We ran r2SCAN ΔSCF on an O atom (neighbours Zn at 2.05 Å (which has 4 O), In at 2.18 Å (6 O), In at 2.21 Å (5 O), In at 2.29 Å (5 O); 2.87 Å from the defect) at an O vacancy holding one H (charge +1; as H on metal; the missing O was bonded to 1 In, 1 Ga and 2 Zn; nearest metals Zn at 1.9 Å, Ga at 1.9 Å, In at 2.2 Å, Zn at 2.4 Å and In at 3.4 Å) in amorphous In-Ga-Zn-O (In:Ga:Zn = 1:1:2) (remark: not checked against measurements; a learned potential made the glass; without the cell's charged background, about 0.2 eV higher per unit of positive charge) and found that its O 1s binding energy relative to the average for oxygen in the defect-free film is -0.49 eV. We ran r2SCAN+rVV10 on a zero-bias MIM junction of FE Hf0.5Zr0.5O2(111) (Pca2_1) with Ru(0001) on both sides (6 cation planes thick, ordered alloy, hcp Ru strained to fit the film, abrupt single-domain model, polarization counted from cubic fluorite, with 1/4 O added for each outermost cation at its top interface, polarized toward the top interface, planes counted from the interface that the polarization points away from) (remark: not checked against measurements) and found that its cation–anion polar displacement along the film normal in cation plane 1 is 0.16 Å, its cation–anion polar displacement along the film normal in cation plane 2 is 0.19 Å, its cation–anion polar displacement along the film normal in cation plane 3 is 0.18 Å, its cation–anion polar displacement along the film normal in cation plane 4 is 0.18 Å, its cation–anion polar displacement along the film normal in cation plane 5 is 0.18 Å and its cation–anion polar displacement along the film normal in cation plane 6 is 0.21 Å. When amorphous Ru37Ta37N26 with one added Au atom (relaxed from the largest voids, mean over sites) is calculated with DFT-r2SCAN (remark: not checked against measurements; a learned potential made the glass), the solution energy with bulk gold as the reference state is 1.51 eV. We ran r2SCAN+rVV10 on Ca/Hf co-substituted wurtzite Al0.67Sc0.33N with cation-site fractions of 8.33% Ca and 8.33% Hf (stress-free, one quasi-random Al24Sc16Hf4Ca4N48 cell) and found that its ρ is 4.090 g/cm^3, its effective polar phonon frequency perpendicular to c is 575 cm-1 and its effective polar phonon frequency parallel to c is 421 cm-1. We ran r2SCAN+rVV10 on polar orthorhombic (Pca21) ZrO2 with Al on 6.25% of the cation sites, compensating vacancies on 1.56% of the O sites and uncompensated vacancies on 3.12% of the O sites (stress-free, one quasi-random Zr30Al2O61 cell) and found that its effective coordination of Al atoms is 5.0, its average bond length of Al is 1.888 Å, its effective coordination of Zr atoms is 6.4, its average bond length of Zr is 2.139 Å, its effective coordination of O atoms is 3.3 and its average bond length of O is 2.117 Å. When Ag_Pt in free-standing monolayer 1T-PtS2 is calculated with DFT-HSE06 (remark: such sites, shapes and spins missed their lab check), the Ag–S bond length to the nearest neighbor (q = -1) is 2.38 Å, the Bader charge of the Ag atom in charge state -1 is 0.61 e, the spin magnetic moment per supercell, charge state -2 is 1 μ_B, the Ag–S bond length to the nearest neighbor (q = -2) is 2.49 Å and the Bader charge of the Ag atom in charge state -2 is 0.57 e. We ran PBEsol (partly with r2SCAN force constants) + T-matrix and Boltzmann transport on the point defect Na_Ga in GaP (charge -2, no free-carrier scattering, 1e20 defects/cm³) (remark: the same calculation in r2SCAN missed its lab check on dopants that give free carriers; the defect's scattering is probably a little low) and found that its mean defect scattering rate of 0.5 THz phonons is 0.089 ns⁻¹, its mean defect scattering rate of 1 THz phonons is 2.0 ns⁻¹, its mean defect scattering rate of 1.5 THz phonons is 43 ns⁻¹, its mean defect scattering rate of 2 THz phonons is 110 ns⁻¹ and its mean defect scattering rate of 3 THz phonons is 69 ns⁻¹. We ran DFT-PBEsol on interstitial O segregated to the (112)[1-10] STGB of the θ phase CuAl2 (one solute atom per 0.83 nm²) (remark: not checked against measurements; the fracture surfaces are metastable) and found that its change in ideal work of separation per segregant atom, Rice-Wang thermodynamic model, segregant at its most favourable site on either fracture surface (negative if embrittling) is -0.27 eV. We ran r2SCAN+rVV10 on Sb on free-standing 1L h-BN with a single-ring hexavacancy (remark: not checked against measurements; the atom falls into the opening, which then holds it; leaving the opening costs more) and found that its through-sheet diffusion barrier from where the atom lands is 0.00 eV. We ran rev-vdW-DF2 on CHC(O)O adsorbed on the Cu(111) surface (remark: this method missed its lab check) and found that its formation energy taking CH4(g), H2O(g) and H2(g) as reference states is 4.24 eV. We ran PBE0-D3(BJ)//ωB97X-D3(BJ) on electron-impact ion-pair formation from gas-phase CdBr2 giving CdBr⁺ and Br⁻ (remark: not checked against measurements) and found that its minimum energy thermochemically required for the reaction at 0 K is 8.58 eV. When the interstitially O-doped Σ3 (111)[1-10] symmetric tilt GB in bcc W (one O atom per 0.17 nm² of boundary, pulled along its normal at 0 K with the lateral lattice held, 30-site bicrystal 4.5 Å across at its narrowest with boundaries 14 Å apart) is calculated with DFT-r2SCAN, the mean lateral stress (at the highest normal stress, tension positive) is 10.7 GPa and the shear stress on the boundary plane (at the highest normal stress) is 0.0 GPa. When the gas-phase reaction GaH2Br → GaH + HBr is calculated with PBE0-D3(BJ) (remark: not checked against measurements), the reaction enthalpy ΔHr at T = 298 K is 197.4 kJ/mol and the entropy change of the reaction at 298 K and 1 bar is 122 J/(mol K). We ran B2GP-PLYP-D3(BJ)//ωB97X-D3(BJ) on the dissociative (e,2e) reaction of gas-phase SiHCl2Br leading to neutral SiHCl2 and the Br⁺ ion (remark: not checked against measurements) and found that its minimum energy thermochemically required for the reaction at 0 K is 15.59 eV. We ran harmonic transition-state theory on optB88-vdW//rev-vdW-DF2 on the reaction SiClI* → SiCl* + I* on Si-terminated NbSi2(10-12) (remark: the same calculation in rev-vdW-DF2 missed its lab check on barriers; the saddle has no imaginary mode on a rigid slab; the surface itself rearranges) and found that its decadic logarithm of the forward rate coefficient in s⁻¹ at 200 °C is 12.7, its decadic logarithm of the forward rate coefficient in s⁻¹ at 300 °C is 12.6, its decadic logarithm of the forward rate coefficient in s⁻¹ at 400 °C is 12.6 and its common logarithm of the rate constant of the back reaction in s⁻¹ per site, at 300 °C and unit coverages is 4.9. We ran r2SCAN+rVV10 on the reaction Si-O + H2O → Si-OH + H-O of one molecule with one Si-O bond in glassy Si2N2O (at one 1.63 Å bond picked for a low transition state, with the attacked Si bonded to 3 O and 1 N, and the leaving O to 2 Si at an angle of 120° to the bond) (remark: a learned potential made the glass) and found that its ΔE_ZPE (free gas + empty glass → pre-reactive complex) is 0.12 eV.